wolframite-type NbGaO4 | PBEsol | effective mass of electrons 1.05 m_e